Calculated properties

| Formula | Symmetry | System | Theory | Remark | Result |
|---|---|---|---|---|---|
| cubic BAs | F-43m | Ir on B's site | DD-RSH-CAM | - | ZPL of the conduction-band-to-defect transition (initial charge state +1) 1.08 eV |
| Si2CN4 | Aea2 | Mo on C's site | HSE06 hybrid DFT | - | zero-phonon line for hole capture in charge state -1 3.09 eV; relaxation energy E_rel (hole capture, initial charge -1) 1.47 eV; average phonon energy for hole capture in charge state -1 83 meV; classical barrier height Eb for nonradiative h⁺ capture at q = -1 0.45 eV; Eem (radiative h⁺ capture, initial charge -1) 1.62 eV; emission FWHM at room temperature for hole capture in charge state -1 0.86 eV |
| 2H-MoTe2 | - | Bi_Mo defect | DD-RSH-CAM | a charge may not be stable; this method missed its lab check on levels | ZPL of the conduction-band-to-defect transition (initial charge state 0) 0.61 eV; dFC (electron capture, initial charge state 0) 0.01 eV; Eem (radiative e⁻ capture, initial charge 0) 0.60 eV; PL band width W(300 K) for electron capture by the 0 state 0.05 eV |
| tetragonal BaO3Ti | - | Ag_Ti defect | HSE06 hybrid DFT | the perfect host is probably unstable at 0 K | ZPL of the conduction-band-to-defect transition (initial charge state -2) 1.76 eV; dFC (electron capture, initial charge state -2) 1.10 eV; average phonon energy ⟨ħω⟩ for electron trapping at a defect of charge -2 82 meV; lower bound to the Huang-Rhys S factor for electron capture at a centre in charge state -2 13.3; classical NMP barrier (e⁻ capture, initial charge state -2) 0.10 eV |
| indium aluminum phosphide (InAl3P4) | P-43m | Co_i defect, an ordered alloy | HSE06 hybrid DFT | a lower state may be missing; this method missed its lab check on levels | ZPL of the conduction-band-to-defect transition (initial charge state +2) 1.87 eV; dFC (electron capture, initial charge state +2) 0.20 eV; average phonon energy ⟨ħω⟩ for electron trapping at a defect of charge +2 38 meV; lower bound to the Huang-Rhys S factor for electron capture at a centre in charge state +2 5.4; classical NMP barrier (e⁻ capture, initial charge state +2) 3.38 eV; Eem (radiative e⁻ capture, initial charge +2) 1.66 eV |
| Al7BN8 | Cm | Pb_Al defect, an ordered alloy, on the 4b site with 4 N neighbours at a mean 1.90 Å | DD-RSH-CAM | this method missed its lab check on levels | zero-phonon line for hole capture in charge state 0 3.79 eV; relaxation energy E_rel (hole capture, initial charge 0) 0.96 eV; average phonon energy for hole capture in charge state 0 74 meV; Huang–Rhys factor S (lower bound, hole capture, q = 0) 13.0; classical barrier height Eb for nonradiative h⁺ capture at q = 0 2.09 eV; Eem (radiative h⁺ capture, initial charge 0) 2.83 eV |
| MgZnO2 | Pmc21 | P on O's site, an ordered alloy, on the 2a site with 2 Mg + 2 Zn neighbours at a mean 1.98 Å | HSE06 hybrid DFT | not checked against measurements | zero-phonon line for hole capture in charge state -1 2.75 eV; relaxation energy E_rel (hole capture, initial charge -1) 0.79 eV; average phonon energy for hole capture in charge state -1 53 meV; Huang–Rhys factor S (lower bound, hole capture, q = -1) 14.9; classical barrier height Eb for nonradiative h⁺ capture at q = -1 1.22 eV; Eem (radiative h⁺ capture, initial charge -1) 1.96 eV |
| magnesium zinc selenide (MgZn3Se4) | P-43m | Zr_Mg defect, an ordered alloy | DD-RSH-CAM | - | zero-phonon line for hole capture in charge state +1 1.80 eV; relaxation energy E_rel (hole capture, initial charge +1) 0.36 eV; average phonon energy for hole capture in charge state +1 25 meV; Huang–Rhys factor S (lower bound, hole capture, q = +1) 14.4; classical barrier height Eb for nonradiative h⁺ capture at q = +1 1.40 eV; Eem (radiative h⁺ capture, initial charge +1) 1.43 eV |
| indium aluminum phosphide (InAlP2) | P-4m2 | B_P defect | r²SCAN with HSE06 band edges | - | ZPL of the conduction-band-to-defect transition (initial charge state -1) 1.15 eV; dFC (electron capture, initial charge state -1) 0.25 eV; average phonon energy ⟨ħω⟩ for electron trapping at a defect of charge -1 37 meV; lower bound to the Huang-Rhys S factor for electron capture at a centre in charge state -1 6.6; classical NMP barrier (e⁻ capture, initial charge state -1) 0.84 eV; PL band width W(300 K) for electron capture by the -1 state 0.29 eV |
| zincblende CdTe | F-43m | Nb_Cd defect | DD-RSH-CAM | - | zero-phonon line for hole capture in charge state 0 1.67 eV; relaxation energy E_rel (hole capture, initial charge 0) 0.29 eV; average phonon energy for hole capture in charge state 0 14 meV; Huang–Rhys factor S (lower bound, hole capture, q = 0) 20.1; classical barrier height Eb for nonradiative h⁺ capture at q = 0 1.67 eV; Eem (radiative h⁺ capture, initial charge 0) 1.39 eV |
| ZnTe | F-43m | Ir on Zn's site | HSE06 hybrid DFT | - | zero-phonon line for hole capture in charge state -1 1.33 eV; relaxation energy E_rel (hole capture, initial charge -1) 0.37 eV; average phonon energy for hole capture in charge state -1 14 meV; Huang–Rhys factor S (lower bound, hole capture, q = -1) 26.5; classical barrier height Eb for nonradiative h⁺ capture at q = -1 0.63 eV; Eem (radiative h⁺ capture, initial charge -1) 0.97 eV |
| rhombohedral Sb2Te3 | R-3m | Ta_Sb defect | HSE06 hybrid DFT | an unsure finite-size correction; a less sure level; a charge may not be stable; this method missed its lab check on levels | zero-phonon line for hole capture in charge state +1 0.28 eV; Eem (radiative h⁺ capture, initial charge +1) 0.19 eV; emission FWHM at room temperature for hole capture in charge state +1 0.16 eV |
| YAl3N4 | Cm | Pt on Y's site, an ordered alloy | DD-RSH-CAM | - | zero-phonon line for hole capture in charge state -1 2.49 eV; relaxation energy E_rel (hole capture, initial charge -1) 0.61 eV; average phonon energy for hole capture in charge state -1 63 meV; Huang–Rhys factor S (lower bound, hole capture, q = -1) 9.6; classical barrier height Eb for nonradiative h⁺ capture at q = -1 1.44 eV; Eem (radiative h⁺ capture, initial charge -1) 1.88 eV |
| α-quartz GeO2 | P3121 | interstitial Ni | DD-RSH-CAM | a lower state may be missing; this method missed its lab check on levels | zero-phonon line for hole capture in charge state +1 5.98 eV; relaxation energy E_rel (hole capture, initial charge +1) 1.37 eV; average phonon energy for hole capture in charge state +1 62 meV; Huang–Rhys factor S (lower bound, hole capture, q = +1) 22.0; classical barrier height Eb for nonradiative h⁺ capture at q = +1 3.87 eV; Eem (radiative h⁺ capture, initial charge +1) 4.60 eV |
| Al4AsSb3 | P-43m | Re_Al defect, an ordered alloy | HSE06 hybrid DFT | - | ZPL of the conduction-band-to-defect transition (initial charge state +1) 1.07 eV; dFC (electron capture, initial charge state +1) 0.08 eV; Eem (radiative e⁻ capture, initial charge +1) 0.99 eV; PL band width W(300 K) for electron capture by the +1 state 0.15 eV |
| zinc-blende ZnS | F-43m | Nb on Zn's site | r²SCAN with HSE06 band edges | - | ZPL of the conduction-band-to-defect transition (initial charge state +2) 2.55 eV; dFC (electron capture, initial charge state +2) 0.33 eV; average phonon energy ⟨ħω⟩ for electron trapping at a defect of charge +2 32 meV; lower bound to the Huang-Rhys S factor for electron capture at a centre in charge state +2 10.3; classical NMP barrier (e⁻ capture, initial charge state +2) 3.74 eV; PL band width W(300 K) for electron capture by the +2 state 0.33 eV |
| 2H-MoSe2 | P63/mmc | Ce on Mo's site | r²SCAN+rVV10 with HSE06 band edges | not checked against measurements | zero-phonon line for hole capture in charge state -2 0.72 eV; relaxation energy E_rel (hole capture, initial charge -2) 0.04 eV; emission FWHM at room temperature for hole capture in charge state -2 0.10 eV |
| stibnite S3Sb2 | - | W_i defect | r²SCAN+rVV10 with HSE06 band edges | a lower state may be missing | ZPL of the conduction-band-to-defect transition (initial charge state +5) 0.95 eV |
| gallium aluminum phosphide (GaAl3P4) | P-43m | Pd_Ga defect, an ordered alloy | DD-RSH-CAM | - | ZPL of the conduction-band-to-defect transition (initial charge state 0) 1.35 eV; dFC (electron capture, initial charge state 0) 0.20 eV; average phonon energy ⟨ħω⟩ for electron trapping at a defect of charge 0 36 meV; lower bound to the Huang-Rhys S factor for electron capture at a centre in charge state 0 5.5; classical NMP barrier (e⁻ capture, initial charge state 0) 1.67 eV; Eem (radiative e⁻ capture, initial charge 0) 1.15 eV |
| ζ-Nb2O5 | - | Fe_i defect | HSE06 hybrid DFT | a lower state may be missing; this method missed its lab check on levels | zero-phonon line for hole capture in charge state +2 2.60 eV; relaxation energy E_rel (hole capture, initial charge +2) 1.12 eV; average phonon energy for hole capture in charge state +2 67 meV; Huang–Rhys factor S (lower bound, hole capture, q = +2) 16.7; classical barrier height Eb for nonradiative h⁺ capture at q = +2 0.49 eV; Eem (radiative h⁺ capture, initial charge +2) 1.48 eV |
| LiNbO3-type LiO3Ta | - | Pt_Li defect | r²SCAN with HSE06 band edges | - | zero-phonon line for hole capture in charge state -1 3.19 eV; relaxation energy E_rel (hole capture, initial charge -1) 1.07 eV; average phonon energy for hole capture in charge state -1 50 meV; Huang–Rhys factor S (lower bound, hole capture, q = -1) 21.6; classical barrier height Eb for nonradiative h⁺ capture at q = -1 1.04 eV; emission FWHM at room temperature for hole capture in charge state -1 0.63 eV |
| MgZn7Se8 | F-43m | interstitial Mn, an ordered alloy | r²SCAN with HSE06 band edges | a lower state may be missing | zero-phonon line for hole capture in charge state +1 1.82 eV; relaxation energy E_rel (hole capture, initial charge +1) 0.85 eV; average phonon energy for hole capture in charge state +1 20 meV; Huang–Rhys factor S (lower bound, hole capture, q = +1) 43.5; classical barrier height Eb for nonradiative h⁺ capture at q = +1 0.28 eV; emission FWHM at room temperature for hole capture in charge state +1 0.50 eV |
| trigonal FOY | - | Fe_Y defect | r²SCAN with HSE06 band edges | this method missed its lab check on levels | zero-phonon line for hole capture in charge state -1 3.95 eV; relaxation energy E_rel (hole capture, initial charge -1) 1.20 eV; average phonon energy for hole capture in charge state -1 60 meV; Huang–Rhys factor S (lower bound, hole capture, q = -1) 20.1; classical barrier height Eb for nonradiative h⁺ capture at q = -1 1.57 eV; emission FWHM at room temperature for hole capture in charge state -1 0.70 eV |
| hafnium zirconium oxide (HfZrO4) | P21 | Pt_Hf defect, an ordered alloy | DD-RSH-CAM | - | zero-phonon line for hole capture in charge state -1 3.40 eV; relaxation energy E_rel (hole capture, initial charge -1) 1.66 eV; average phonon energy for hole capture in charge state -1 50 meV; Huang–Rhys factor S (lower bound, hole capture, q = -1) 33.4; classical barrier height Eb for nonradiative h⁺ capture at q = -1 0.46 eV; Eem (radiative h⁺ capture, initial charge -1) 1.74 eV |